Simulation summary

amorphous 2:3:1 indium-gallium-zinc oxide, O atom (neighbours Ga at 1.82 Å (which has 4 O), Ga at 1.91 Å (5 O), In at 2.17 Å (6 O)), defect-free, quenched sample 6 / r²SCAN (remark: not checked against measurements; a learned potential made the glass) / initial-state O 1s binding-energy shift (relative to its element's mean in the defect-free film) -0.58 eV
amorphous 5:1:3 indium-gallium-zinc oxide, O atom (bonded to 3 In; 3.57 Å from the defect) at an O vacancy holding one H (charge -1; as H on metal; the missing O was bonded to 2 In and 2 Zn; nearest metals In at 1.6 Å, In at 2.0 Å, Zn at 2.1 Å, Zn at 3.2 Å and Zn at 3.5 Å) / r²SCAN (remark: not checked against measurements; a learned potential made the glass; metals trap two of the electrons, and in HSE06 such forms are almost never as stable as charge +1; without the cell's charged background, about 0.2 eV higher per unit of positive charge; with the core hole its sign may differ) / initial-state O 1s binding-energy shift (relative to its element's mean in the defect-free film) -0.76 eV / initial-state O 1s binding-energy shift (relative to the same atom without the defect) -0.23 eV
amorphous In-Ga-O with In:Ga = 3:1, O atom (bonded to 3 In; 3.05 Å from the defect) at an O vacancy (charge +2; the missing O was bonded to 3 In and 1 Ga; nearest metals In at 2.2 Å, Ga at 2.2 Å, In at 2.3 Å, In at 2.5 Å and In at 3.3 Å) / r²SCAN (remark: not checked against measurements; a learned potential made the glass; the structure isn't a minimum in HSE06; without the cell's charged background, about 0.2 eV higher per unit of positive charge; with the core hole its sign may differ) / initial-state O 1s binding-energy shift (relative to its element's mean in the defect-free film) -0.52 eV / initial-state O 1s binding-energy shift (relative to the same atom without the defect) 0.21 eV
amorphous In-Zn-O with In:Zn = 1:5, O atom (bonded to 2 In and 3 Zn; 3.88 Å from the defect) at an O vacancy holding two H (charge 0; as two H on metals; the missing O was bonded to 2 In and 2 Zn; nearest metals Zn at 1.9 Å, In at 2.2 Å, In at 2.5 Å, Zn at 2.7 Å and Zn at 3.6 Å) / r²SCAN (remark: not checked against measurements; a learned potential made the glass; with the core hole its sign may differ) / initial-state O 1s binding-energy shift (relative to its element's mean in the defect-free film) 0.10 eV / initial-state O 1s binding-energy shift (relative to the same atom without the defect) -0.21 eV
non-crystalline Ga₂O₃, O atom (bonded to 3 Ga; 3.05 Å from the defect) at interstitial H (charge -1; as H on metal; nearest metals Ga at 1.5 Å, Ga at 2.6 Å, Ga at 3.4 Å, Ga at 3.4 Å and Ga at 3.5 Å) / r²SCAN (remark: not checked against measurements; a learned potential made the glass; usually not the lowest form at this charge; without the cell's charged background, about 0.2 eV higher per unit of positive charge; with the core hole its sign may differ) / initial-state O 1s binding-energy shift (relative to its element's mean in the defect-free film) -0.48 eV / initial-state O 1s binding-energy shift (relative to the same atom without the defect) 0.25 eV
amorphous 3:1:2 indium-gallium-zinc oxide, O atom (bonded to 3 In and 1 Zn; 3.22 Å from the defect) at an O vacancy with one H 2.1 Å away (charge -1; as H on metal; the missing O was bonded to 3 In; the metals nearest to the vacant site are In at 1.8 Å, In at 2.1 Å, In at 2.5 Å, In at 3.7 Å and In at 3.7 Å) / r²SCAN (remark: not checked against measurements; a learned potential made the glass; the structure isn't a minimum in HSE06; it may ionize in a larger cell; metals trap two of the electrons, and in HSE06 such forms are almost never as stable as charge +1; without the cell's charged background, about 0.2 eV higher per unit of positive charge; with the core hole its sign may differ) / initial-state O 1s binding-energy shift (relative to its element's mean in the defect-free film) -0.02 eV / initial-state O 1s binding-energy shift (relative to the same atom without the defect) 0.07 eV
amorphous Ga-Zn oxide (Ga:Zn = 2:1), O atom (neighbours Ga at 1.84 Å (which has 4 O), Ga at 1.88 Å (4 O), Ga at 1.92 Å (5 O); 1.85 Å from the defect) at an O vacancy (charge +2; the missing O was bonded to 2 Ga and 1 Zn; nearest metals Ga at 1.9 Å, Ga at 2.2 Å, Zn at 2.5 Å, Ga at 3.4 Å and Ga at 3.5 Å) / r²SCAN (remark: not checked against measurements; a learned potential made the glass; without the cell's charged background, about 0.2 eV higher per unit of positive charge; with the core hole its sign may differ) / initial-state O 1s binding-energy shift (relative to its element's mean in the defect-free film) 1.13 eV / initial-state O 1s binding-energy shift (relative to the same atom without the defect) 1.15 eV
non-crystalline InGaZnO₄ formed by cooling at 3 kelvin per picosecond, O atom (bonded to 1 In, 1 Ga and 1 Zn; 3.34 Å from the defect) at interstitial H (charge +1; as a hydroxyl; nearest metals Ga at 2.4 Å, Zn at 2.5 Å, In at 2.9 Å, Zn at 3.0 Å and Ga at 3.3 Å) / r²SCAN (remark: not checked against measurements; a learned potential made the glass; without the cell's charged background, about 0.2 eV higher per unit of positive charge; with the core hole its sign may differ) / initial-state O 1s binding-energy shift (relative to its element's mean in the defect-free film) -0.63 eV / initial-state O 1s binding-energy shift (relative to the same atom without the defect) -0.15 eV
amorphous 1:3:6 indium-gallium-zinc oxide, O atom (bonded to 1 In and 3 Zn; 3.77 Å from the defect) at interstitial H (charge +1; as a hydroxyl; nearest metals Zn at 2.3 Å, Zn at 2.4 Å, Zn at 2.5 Å, Ga at 2.8 Å and Zn at 2.8 Å) / r²SCAN (remark: not checked against measurements; a learned potential made the glass; without the cell's charged background, about 0.2 eV higher per unit of positive charge; with the core hole its sign may differ) / initial-state O 1s binding-energy shift (relative to its element's mean in the defect-free film) 0.14 eV / initial-state O 1s binding-energy shift (relative to the same atom without the defect) 0.15 eV
amorphous In-Zn oxide (In:Zn = 2:1), O atom (neighbours In at 2.11 Å (which has 5 O), In at 2.17 Å (6 O), In at 2.26 Å (5 O), Zn at 2.27 Å (5 O)), defect-free, quenched sample 5 / r²SCAN (remark: not checked against measurements; a learned potential made the glass) / initial-state O 1s binding-energy shift (relative to its element's mean in the defect-free film) -0.12 eV
amorphous Ga-Zn-O with Ga:Zn = 1:1, O atom (bonded to 1 Ga and 2 Zn; 3.14 Å from the defect) at interstitial H (charge -1; as H on metal; nearest metals Zn at 1.6 Å, Zn at 1.7 Å, Ga at 3.2 Å, Ga at 3.2 Å and Ga at 3.5 Å) / r²SCAN (remark: not checked against measurements; a learned potential made the glass; usually not the lowest form at this charge; includes a lasting rearrangement of the glass; without the cell's charged background, about 0.2 eV higher per unit of positive charge; with the core hole its sign may differ) / initial-state O 1s binding-energy shift (relative to its element's mean in the defect-free film) -0.14 eV / initial-state O 1s binding-energy shift (relative to the same atom without the defect) -0.29 eV
amorphous In-Ga-Zn oxide (In:Ga:Zn = 1:1:2), O atom (bonded to 1 Ga and 2 Zn; 2.91 Å from the defect) at interstitial H (charge -1; as H on metal; nearest metals Zn at 1.7 Å, In at 2.0 Å, In at 2.8 Å, Zn at 3.1 Å and Ga at 3.4 Å) / r²SCAN (remark: not checked against measurements; a learned potential made the glass; usually not the lowest form at this charge; without the cell's charged background, about 0.2 eV higher per unit of positive charge; with the core hole its sign may differ) / initial-state O 1s binding-energy shift (relative to its element's mean in the defect-free film) -0.66 eV / initial-state O 1s binding-energy shift (relative to the same atom without the defect) -0.15 eV
amorphous 1:4:1 indium-gallium-zinc oxide, O atom (bonded to 2 In and 1 Ga; 3.49 Å from the defect) at an O vacancy (charge +2; the missing O was bonded to 1 In and 2 Ga; nearest metals In at 1.8 Å, Ga at 2.2 Å, Ga at 2.5 Å, In at 3.2 Å and Ga at 3.5 Å) / r²SCAN (remark: not checked against measurements; a learned potential made the glass; includes a lasting rearrangement of the glass; without the cell's charged background, about 0.2 eV higher per unit of positive charge; with the core hole its sign may differ) / initial-state O 1s binding-energy shift (relative to its element's mean in the defect-free film) -0.24 eV / initial-state O 1s binding-energy shift (relative to the same atom without the defect) -0.37 eV
amorphous Ga-Zn oxide (Ga:Zn = 5:1), O atom (bonded to 3 Ga; 3.42 Å from the defect) at an O vacancy (charge +2; the missing O was bonded to 3 Ga; nearest metals Ga at 1.6 Å, Ga at 2.2 Å, Ga at 2.6 Å, Ga at 3.3 Å and Ga at 3.4 Å) / r²SCAN (remark: not checked against measurements; a learned potential made the glass; includes a lasting rearrangement of the glass; without the cell's charged background, about 0.2 eV higher per unit of positive charge; with the core hole its sign may differ) / initial-state O 1s binding-energy shift (relative to its element's mean in the defect-free film) -0.40 eV / initial-state O 1s binding-energy shift (relative to the same atom without the defect) -0.17 eV
amorphous Ga-Zn-O with Ga:Zn = 1:5, O atom (bonded to 2 Ga and 2 Zn; 3.48 Å from the defect) at an O vacancy (charge +2; the missing O was bonded to 1 Ga and 2 Zn; nearest metals Ga at 1.8 Å, Zn at 2.1 Å, Zn at 2.5 Å, Zn at 3.2 Å and Zn at 3.6 Å) / r²SCAN (remark: not checked against measurements; a learned potential made the glass; without the cell's charged background, about 0.2 eV higher per unit of positive charge; with the core hole its sign may differ) / initial-state O 1s binding-energy shift (relative to its element's mean in the defect-free film) 0.40 eV / initial-state O 1s binding-energy shift (relative to the same atom without the defect) -0.37 eV
amorphous 3:2:1 indium-gallium-zinc oxide, O atom (bonded to 2 In, 1 Ga and 1 Zn; to 1 In, 1 Ga and 1 Zn without the defect; 2.61 Å from the defect) at interstitial H (charge +1; as a hydroxyl; nearest metals Zn at 2.4 Å, In at 2.5 Å, Zn at 2.5 Å, Ga at 2.6 Å and Zn at 2.7 Å) / r²SCAN (remark: not checked against measurements; a learned potential made the glass; without the cell's charged background, about 0.2 eV higher per unit of positive charge; with the core hole its sign may differ) / initial-state O 1s binding-energy shift (relative to its element's mean in the defect-free film) 0.07 eV / initial-state O 1s binding-energy shift (relative to the same atom without the defect) 0.33 eV
amorphous 4:2:3 indium-gallium-zinc oxide, O atom (of a hydroxyl; neighbours In at 2.15 Å (which has 5 O), In at 2.34 Å (6 O), In at 2.52 Å (5 O); H at 0.978 Å; 0.98 Å from the defect) at interstitial H (charge +1; as a hydroxyl; nearest metals In at 2.6 Å, In at 2.7 Å, In at 2.8 Å, In at 2.9 Å and Ga at 3.1 Å) / r²SCAN (remark: not checked against measurements; a learned potential made the glass; without the cell's charged background, about 0.2 eV higher per unit of positive charge; with the core hole its sign may differ) / initial-state O 1s binding-energy shift (relative to its element's mean in the defect-free film) 1.24 eV / initial-state O 1s binding-energy shift (relative to the same atom without the defect) 1.56 eV
amorphous In-Ga-O with In:Ga = 1:2, O atom (bonded to 1 In and 2 Ga; 3.83 Å from the defect) at an O vacancy (charge +2; the missing O was bonded to 2 In and 1 Ga; nearest metals Ga at 2.2 Å, In at 2.5 Å, Ga at 2.5 Å, In at 2.9 Å and In at 3.5 Å) / r²SCAN (remark: not checked against measurements; a learned potential made the glass; without the cell's charged background, about 0.2 eV higher per unit of positive charge; with the core hole its sign may differ) / initial-state O 1s binding-energy shift (relative to its element's mean in the defect-free film) 0.04 eV / initial-state O 1s binding-energy shift (relative to the same atom without the defect) 0.21 eV
amorphous In-Ga-O with In:Ga = 1:1, O atom (bonded to 2 In and 1 Ga; 3.99 Å from the defect) at interstitial H (charge +1; as a hydroxyl; nearest metals In at 2.5 Å, Ga at 2.5 Å, Ga at 2.7 Å, Ga at 3.1 Å and Ga at 3.1 Å) / r²SCAN (remark: not checked against measurements; a learned potential made the glass; includes a lasting rearrangement of the glass; without the cell's charged background, about 0.2 eV higher per unit of positive charge; with the core hole its sign may differ) / initial-state O 1s binding-energy shift (relative to its element's mean in the defect-free film) 0.14 eV / initial-state O 1s binding-energy shift (relative to the same atom without the defect) -0.12 eV
amorphous In-Ga-O with In:Ga = 1:5, O atom (bonded to 3 Ga; 3.87 Å from the defect) at interstitial H (charge -1; as a hydroxyl; nearest metals Ga at 2.3 Å, Ga at 2.7 Å, Ga at 2.7 Å, Ga at 2.7 Å and In at 2.8 Å) / r²SCAN (remark: not checked against measurements; a learned potential made the glass; metals trap two of the electrons, and in HSE06 such forms are almost never as stable as charge +1; includes a lasting rearrangement of the glass; without the cell's charged background, about 0.2 eV higher per unit of positive charge; with the core hole its sign may differ) / initial-state O 1s binding-energy shift (relative to its element's mean in the defect-free film) -0.28 eV / initial-state O 1s binding-energy shift (relative to the same atom without the defect) -0.11 eV
amorphous In-Zn-O with In:Zn = 1:3, O atom (bonded to 1 In and 3 Zn; 2.69 Å from the defect) at interstitial H (charge -1; as H on metal; nearest metals Zn at 1.6 Å, Zn at 1.7 Å, Zn at 2.0 Å, Zn at 2.6 Å and Zn at 3.4 Å) / r²SCAN (remark: not checked against measurements; a learned potential made the glass; usually not the lowest form at this charge; without the cell's charged background, about 0.2 eV higher per unit of positive charge; with the core hole its sign may differ) / initial-state O 1s binding-energy shift (relative to its element's mean in the defect-free film) -0.55 eV / initial-state O 1s binding-energy shift (relative to the same atom without the defect) -0.15 eV
amorphous 4:1:1 indium-gallium-zinc oxide, O atom (bonded to 4 In; 2.90 Å from the defect) at interstitial H (charge -1; as a hydroxyl; nearest metals Ga at 2.5 Å, Ga at 2.5 Å, In at 2.6 Å, In at 2.7 Å and In at 2.8 Å) / r²SCAN (remark: not checked against measurements; a learned potential made the glass; the structure isn't a minimum in HSE06; metals trap two of the electrons, and in HSE06 such forms are almost never as stable as charge +1; without the cell's charged background, about 0.2 eV higher per unit of positive charge; with the core hole its sign may differ) / initial-state O 1s binding-energy shift (relative to its element's mean in the defect-free film) 0.32 eV / initial-state O 1s binding-energy shift (relative to the same atom without the defect) 0.16 eV
amorphous Ga-Zn-O with Ga:Zn = 1:2, O atom (bonded to 1 Ga and 3 Zn; 3.12 Å from the defect) at an O vacancy (charge 0; the missing O was bonded to 4 Zn; nearest metals Zn at 1.4 Å, Zn at 1.4 Å, Zn at 1.7 Å, Zn at 3.1 Å and Zn at 3.4 Å) / r²SCAN (remark: not checked against measurements; a learned potential made the glass; with the core hole its sign may differ) / initial-state O 1s binding-energy shift (relative to its element's mean in the defect-free film) 0.32 eV / initial-state O 1s binding-energy shift (relative to the same atom without the defect) -0.12 eV
amorphous In-Zn-O with In:Zn = 1:2, O atom (bonded to 4 Zn; 3.05 Å from the defect) at an O vacancy (charge 0; the missing O was bonded to 2 In and 2 Zn; nearest metals In at 1.8 Å, Zn at 1.8 Å, Zn at 2.5 Å, In at 2.7 Å and Zn at 3.1 Å) / r²SCAN (remark: not checked against measurements; a learned potential made the glass; with the core hole its sign may differ) / initial-state O 1s binding-energy shift (relative to its element's mean in the defect-free film) 0.32 eV / initial-state O 1s binding-energy shift (relative to the same atom without the defect) 0.07 eV
amorphous 5:1:6 indium-gallium-zinc oxide, O atom (bonded to 1 In and 2 Zn; 2.08 Å from the defect) at an O vacancy (charge +2; the missing O was bonded to 1 In and 3 Zn; nearest metals Zn at 2.2 Å, In at 2.3 Å, Zn at 2.3 Å, Zn at 2.9 Å and Zn at 3.7 Å) / r²SCAN (remark: not checked against measurements; a learned potential made the glass; includes a lasting rearrangement of the glass; without the cell's charged background, about 0.2 eV higher per unit of positive charge; with the core hole its sign may differ) / initial-state O 1s binding-energy shift (relative to its element's mean in the defect-free film) 0.03 eV / initial-state O 1s binding-energy shift (relative to the same atom without the defect) 0.44 eV
non-crystalline In₂O₃, O atom (bonded to 4 In; 3.28 Å from the defect) at an O vacancy (charge +2; the missing O was bonded to 4 In; nearest metals In at 2.1 Å, In at 2.3 Å, In at 2.6 Å, In at 2.7 Å and In at 3.3 Å) / r²SCAN (remark: not checked against measurements; a learned potential made the glass; without the cell's charged background, about 0.2 eV higher per unit of positive charge; with the core hole its sign may differ) / initial-state O 1s binding-energy shift (relative to its element's mean in the defect-free film) 0.28 eV / initial-state O 1s binding-energy shift (relative to the same atom without the defect) 0.14 eV
amorphous In-Zn-O with In:Zn = 5:1, O atom (bonded to 4 In; 2.91 Å from the defect) at an O vacancy holding one H (charge +1; as H on metal; the missing O was bonded to 3 In; nearest metals In at 1.9 Å, In at 2.0 Å, In at 2.1 Å, In at 3.6 Å and In at 3.7 Å) / r²SCAN (remark: not checked against measurements; a learned potential made the glass; without the cell's charged background, about 0.2 eV higher per unit of positive charge; with the core hole its sign may differ) / initial-state O 1s binding-energy shift (relative to its element's mean in the defect-free film) -0.20 eV / initial-state O 1s binding-energy shift (relative to the same atom without the defect) 0.11 eV
amorphous 2:1:2 indium-gallium-zinc oxide, O atom (bonded to 1 In, 1 Ga and 1 Zn; 2.65 Å from the defect) at an O vacancy holding one H (charge -1; as H on metal; the missing O was bonded to 1 In, 1 Ga and 1 Zn; nearest metals Ga at 1.8 Å, Zn at 1.9 Å, Zn at 2.5 Å, In at 2.7 Å and Ga at 3.6 Å) / r²SCAN (remark: not checked against measurements; a learned potential made the glass; it may ionize in a larger cell; metals trap two of the electrons, and in HSE06 such forms are almost never as stable as charge +1; without the cell's charged background, about 0.2 eV higher per unit of positive charge; with the core hole its sign may differ) / initial-state O 1s binding-energy shift (relative to its element's mean in the defect-free film) -0.01 eV / initial-state O 1s binding-energy shift (relative to the same atom without the defect) -0.09 eV
amorphous In-Zn-O with In:Zn = 1:1, O atom (bonded to 2 In and 2 Zn; 2.94 Å from the defect) at an O vacancy holding one H (charge +1; as H on metal; the missing O was bonded to 3 In; nearest metals In at 1.9 Å, In at 2.3 Å, In at 2.6 Å, Zn at 3.3 Å and Zn at 3.3 Å) / r²SCAN (remark: not checked against measurements; a learned potential made the glass; includes a lasting rearrangement of the glass; without the cell's charged background, about 0.2 eV higher per unit of positive charge; with the core hole its sign may differ) / initial-state O 1s binding-energy shift (relative to its element's mean in the defect-free film) 0.10 eV / initial-state O 1s binding-energy shift (relative to the same atom without the defect) 0.03 eV
amorphous In-Ga-Zn oxide (In:Ga:Zn = 2:1:3), O atom (neighbours Zn at 1.89 Å (which has 3 O), Zn at 1.89 Å (4 O), In at 2.00 Å (5 O); 2.52 Å from the defect) at an O vacancy holding one H (charge -1; as H on metal; the missing O was bonded to 2 In and 2 Zn; nearest metals Zn at 1.7 Å, In at 1.8 Å, Zn at 2.0 Å, In at 2.4 Å and In at 3.5 Å) / r²SCAN (remark: not checked against measurements; a learned potential made the glass; it may ionize in a larger cell; metals trap two of the electrons, and in HSE06 such forms are almost never as stable as charge +1; without the cell's charged background, about 0.2 eV higher per unit of positive charge; with the core hole its sign may differ) / initial-state O 1s binding-energy shift (relative to its element's mean in the defect-free film) -0.61 eV / initial-state O 1s binding-energy shift (relative to the same atom without the defect) -0.55 eV
amorphous 1:2:1 indium-gallium-zinc oxide, O atom (bonded to 1 In, 2 Ga and 1 Zn; 2.92 Å from the defect) at an O vacancy holding two H (charge +2; as one H on metal and a hydroxyl; the missing O was bonded to 1 In, 1 Ga and 1 Zn; nearest metals Zn at 1.9 Å, Ga at 2.1 Å, In at 2.9 Å, Ga at 3.3 Å and Ga at 3.3 Å) / r²SCAN (remark: not checked against measurements; a learned potential made the glass; without the cell's charged background, about 0.2 eV higher per unit of positive charge; with the core hole its sign may differ) / initial-state O 1s binding-energy shift (relative to its element's mean in the defect-free film) 0.18 eV / initial-state O 1s binding-energy shift (relative to the same atom without the defect) -0.10 eV
amorphous 2:1:1 indium-gallium-zinc oxide, O atom (bonded to 2 In, 1 Ga and 1 Zn; 3.03 Å from the defect) at an O vacancy holding one H (charge -1; as H on metal; the missing O was bonded to 1 In, 1 Ga and 1 Zn; nearest metals Ga at 1.5 Å, In at 1.8 Å, Zn at 2.1 Å, In at 3.6 Å and In at 3.6 Å) / r²SCAN (remark: not checked against measurements; a learned potential made the glass; it may ionize in a larger cell; metals trap two of the electrons, and in HSE06 such forms are almost never as stable as charge +1; without the cell's charged background, about 0.2 eV higher per unit of positive charge; with the core hole its sign may differ) / initial-state O 1s binding-energy shift (relative to its element's mean in the defect-free film) 0.01 eV / initial-state O 1s binding-energy shift (relative to the same atom without the defect) -0.19 eV